DFT results

[r2SCAN+rVV10] IrTeI (P4_2/mmc): net magnetic moment μ = 0.00 μ_B/atom
[r2SCAN+U] NiMnCrO4 (C2/c): net magnetic moment μ = 0.71 μ_B/atom
[r2SCANh] scheelite-type NaBiMo2O8 (I-4): computed minimum direct band gap = 4.15 eV, D_calc = 5.83 g/cm³, ΔE vs. competing phases = -31 meV per atom; vs measured: density 5.713 g/cm³ (scheelite-type, single crystal, calculated from X-ray cell)
[r2SCAN meta-GGA] MnCuAs (Amm2): D_calc = 6.44 g/cm³, ΔE vs. competing phases = 201 meV per atom, cohesive energy = 3.43 eV atom⁻¹, Fermi-level density of states = 0.14 per eV per atom
[PBE with spin-orbit coupling in second variation] Ca2FeClF6 (P4/mmm): PBE orbital magnetic moment of the most magnetic atom = 0.028 Bohr magnetons
[r2SCAN+D4] MoO3-II (P2_1/m): D_calc = 4.76 g/cm³, ΔE vs. competing phases = 26 meV per atom; vs measured: MoO3 (Pnma): density 4.696 g/cm³ (299 K)
[DFT (PBEsol)] W3MnB4 (Imm2): heat of formation = -0.45 eV atom⁻¹
[r2SCAN meta-GGA] Rh3CdPbS2 (R-3m): D_calc = 8.93 g/cm³, ΔE vs. competing phases = -1 meV per atom, cohesive energy = 4.20 eV atom⁻¹, Fermi-level density of states = 0.46 per eV per atom
[r2SCAN meta-GGA] Sc2TcO5 (P1): D_calc = 4.69 g/cm³, ΔE vs. competing phases = 59 meV per atom, cohesive energy = 6.54 eV atom⁻¹
[r2SCAN meta-GGA] Au2Ti4N3 (P-3m1): volume per atom = 12.1 Å^3/atom
[DFT (PBE)] Ta9Os5Rh2 (I4/mmm): heat of formation = -0.28 eV atom⁻¹
[r2SCAN+rVV10] La2S3 (Pnma): D_calc = 4.98 g/cm³, ΔE vs. competing phases = -77 meV per atom, cohesive energy = 6.08 eV atom⁻¹; vs measured: density 4.93 g/cm³ (type A); La2S3 (phase not stated): cohesive energy 6.04 eV per atom (heats of formation)
[PET-MAD, by classical dynamics at 300 K] Cs2VO2(AsO4) (Pmc21), temperature: 1200: coefficient of linear thermal expansion (CLTE) at 300 K from MD simulations using a universal machine-learning potential = 39.3 10⁻⁶/K
[r2SCAN meta-GGA] Ni3Pd4H2 (I-4m2): maximum on-site magnetic moment = 1.02 Bohr magnetons, magnetic polarization J = 0.07 T, abs(P(E_F)) = 5 %, energy of the lowest non-ferromagnetic order relative to the ferromagnetic state = -4.8 meV per magnetic atom
[r2SCAN+U+rVV10] Co2TiO4 (Cmmm): heat of formation = -2.05 eV atom⁻¹; vs measured: Co2TiO4 (Fd-3m): formation enthalpy -1447 kJ/mol, or -2.1428 eV/atom (298 K)
[r2SCAN meta-GGA] Ca4Mg7N8 (P3m1): heat of formation = -0.90 eV atom⁻¹